DFT (r2SCAN) predicts that MgRuGa2 (P2_1/c) has a shear modulus of 47 GPa and a Young's modulus of 124 GPa. DFT (r2SCAN) gives Ta11ReGe24 (C222) a shear modulus of 118 GPa and a Young's modulus of 286 GPa. r²SCAN+rVV10 gives Ba4PtSe3 (I4/mmm) a shear modulus of 23 GPa and a Young's modulus of 58 GPa. r²SCAN+rVV10 predicts that yttrium fluorosulfide (YSF) (P2_13) has a shear modulus of 38 GPa and a Young's modulus of 100 GPa. DFT (r2SCAN) gives Sc8C4S2IBr (Pmm2) a shear modulus of 71 GPa and a Young's modulus of 174 GPa. DFT (r2SCAN) gives Ca4ZnSi3 (Imm2) a shear modulus of 36 GPa and a Young's modulus of 87 GPa. DFT (r2SCAN) predicts that AcRu2Ge2 (Fddd) has a shear modulus of 42 GPa and a Young's modulus of 114 GPa. DFT (r2SCAN) gives Nb9O21(PO4) (C2) a shear modulus of 77 GPa and a Young's modulus of 200 GPa. DFT (r2SCAN) predicts that Sr3Nb6F20 (P-3c1) has a shear modulus of 18 GPa and a Young's modulus of 46 GPa. DFT (r2SCAN) gives BaZr9C6O6 (C2/m) a shear modulus of 76 GPa and a Young's modulus of 190 GPa. DFT (r2SCAN) predicts that Co2NiGe6 (Immm) has a shear modulus of 46 GPa and a Young's modulus of 125 GPa. r²SCAN+rVV10 gives Hf5Sn7O24 (P2) a shear modulus of 87 GPa and a Young's modulus of 227 GPa. DFT (r2SCAN) gives cobalt(II) telluride (CoTe) (P6_3/mmc) a shear modulus of 45 GPa and a Young's modulus of 114 GPa. DFT (r2SCAN) predicts that LaTaC2 (Pnma) has a shear modulus of 79 GPa and a Young's modulus of 202 GPa. DFT (r2SCAN) predicts that YHfAu6 (P2_1/m) has a shear modulus of 39 GPa and a Young's modulus of 107 GPa. DFT (r2SCAN) gives TaNi4Be (I4/mmm) a shear modulus of 109 GPa and a Young's modulus of 281 GPa. DFT (r2SCAN) gives TiFeOs2Al2 (Cmmm) a shear modulus of 106 GPa and a Young's modulus of 271 GPa. DFT (r2SCAN) gives LaLu3Cr6O24 (C2) a shear modulus of 28 GPa and a Young's modulus of 76 GPa. r²SCAN+rVV10 predicts that BaCu2O4 (P4/mnc) has a shear modulus of 26 GPa and a Young's modulus of 70 GPa. DFT (r2SCAN) gives D024 ZrPd3 a shear modulus of 85 GPa and a Young's modulus of 221 GPa. DFT (r2SCAN) gives SrY3Ge4 (Pmmn) a shear modulus of 49 GPa and a Young's modulus of 117 GPa. DFT (r2SCAN) predicts that NiRu3Os6Cu6Zn2H2 (P3m1) has a shear modulus of 112 GPa and a Young's modulus of 289 GPa. DFT-PBEsol predicts that potassium tetrafluoroberyllate (K2BeF4) (Pnma) has a shear modulus of 13 GPa and a Young's modulus of 34 GPa. r²SCAN+rVV10 gives Sr3Lu2Si3O12 (Ia-3d) a shear modulus of 72 GPa and a Young's modulus of 183 GPa. DFT (r2SCAN) gives Sc3GeN3 (P21/m) a shear modulus of 65 GPa and a Young's modulus of 165 GPa. DFT-PBEsol gives MgPt4Sn7 (I-42m) a shear modulus of 35 GPa and a Young's modulus of 94 GPa. r²SCAN+U+rVV10 gives MnHAsO3 (P-31m) a shear modulus of 12 GPa and a Young's modulus of 30 GPa. r²SCAN+rVV10 gives MgInAsTe (P3m1) a shear modulus of 18 GPa and a Young's modulus of 49 GPa. DFT (r2SCAN) gives Mn4MoN5 (R3m) a shear modulus of 99 GPa and a Young's modulus of 258 GPa. DFT (r2SCAN) gives LiTcP (P4/nmm) a shear modulus of 37 GPa and a Young's modulus of 97 GPa. DFT (r2SCAN) gives HgPt4Te3 (P6_3/mmc) a shear modulus of 13 GPa and a Young's modulus of 34 GPa. r²SCAN+rVV10 predicts that Cu2HgSnTe4 (Pnma) has a shear modulus of 18 GPa and a Young's modulus of 45 GPa.